Relaxed structures from a DFT study of the aqueous cleavage of the Ga-O bond of GaF2(H2O)-OGa(OH)2(H2O) (a cluster model of Ga2O3) by F⁻; 3 further explicit waters

They can include metastable forms and fragments. Learned potentials proposed many of the starting structures.

An intermediate (3 F, 2 Ga, 12 H and 8 O atoms, charge -1, singlet), relaxed in B3LYP-D4 in a continuum of water:
25
pbc="F F F"
O -0.714 0.787 2.272
Ga -1.783 0.371 0.81
O -1.791 1.819 -0.372
O -3.387 -0.395 1.251
O -0.629 -0.774 -0.188
Ga 1.268 -0.365 -0.737
O 1.619 0.039 1.252
F 1.745 -2.196 -0.515
F 3.014 0.139 -1.177
F 0.705 -0.569 -2.541
O 2.432 -2.449 2.016
O -1.653 0.751 -2.997
O 0.795 1.683 -0.84
H 0.788 0.323 1.743
H -2.229 2.618 -0.043
H -3.986 -0.422 0.489
H -1.078 -1.17 -0.95
H 1.946 -0.779 1.706
H -0.968 0.303 3.072
H 2.262 -2.559 1.049
H 3.391 -2.546 2.121
H -0.802 0.275 -2.876
H -1.805 1.174 -2.126
H -0.182 1.886 -0.719
H 1.044 2.055 -1.7

The products' complex (3 F, 2 Ga, 12 H and 8 O atoms, charge -1, singlet), relaxed in B3LYP-D4 in a continuum of water:
25
pbc="F F F"
O -1.263 3.346 2.177
Ga -0.841 1.761 1.329
O 0.91 1.272 1.747
O -1.901 0.293 1.803
O -0.93 1.828 -0.54
Ga 0.401 -2.008 -0.653
O -0.808 -0.564 -1.463
F 1.45 -3.293 0.228
F -0.85 -3.238 -1.329
F 1.449 -2.011 -2.252
O 1.629 -0.514 0.002
O -0.667 -1.855 1.097
O 2.412 0.44 -2.459
H -2.176 3.613 1.997
H 1.021 1.013 2.674
H -2.806 0.348 1.462
H -0.274 2.424 -0.93
H -1.729 -0.862 -1.52
H -0.825 0.39 -1.096
H 1.96 0.024 -0.756
H 1.33 0.138 0.718
H -1.172 -1.003 1.346
H -0.129 -2.095 1.867
H 2.064 -0.473 -2.608
H 1.743 1.028 -2.841

The reactants' complex (3 F, 2 Ga, 12 H and 8 O atoms, charge -1, singlet), relaxed in B3LYP-D4 in a continuum of water:
25
pbc="F F F"
O -1.333 -0.543 1.317
Ga 1.329 1.526 -0.105
O 1.935 1.077 1.595
O 2.657 2.037 -1.28
O 0.359 0.048 -0.788
Ga -1.568 -0.446 -0.727
O -1.004 -2.43 -0.828
F -1.76 -0.343 -2.589
F -3.345 -0.972 -0.433
F 1.438 -2.329 -0.458
O 0.02 2.855 -0.062
O 1.03 -1.434 2.004
O -2.105 1.509 -0.496
H -1.216 -2.81 -1.696
H 2.879 1.265 1.702
H 3.36 1.371 -1.326
H -1.308 2.127 -0.313
H 0.015 3.346 0.774
H 0.012 -2.517 -0.708
H -2.539 1.846 -1.296
H -0.448 -0.93 1.629
H 0.902 -0.782 -0.732
H 1.264 -1.867 1.143
H -2.037 -1.063 1.735
H 1.462 -0.541 1.939

A reactant or product on its own (2 F, 2 Ga, 6 H and 5 O atoms, singlet), relaxed in B3LYP-D4 in a continuum of water:
15
pbc="F F F"
O 0.388 -2.16 -1.054
Ga -0.063 -1.06 0.571
O -0.34 -2.315 1.863
O -1.63 -0.185 0.054
O 1.319 0.114 0.614
Ga 1.17 1.813 0.038
O -0.733 2.144 -0.25
F 1.686 3.094 1.21
F 1.967 2.208 -1.541
H 0.577 -1.658 -1.867
H 0.494 -2.63 2.244
H -0.256 -2.849 -1.298
H -2.364 -0.304 0.677
H -0.969 2.552 -1.101
H -1.245 1.236 -0.16
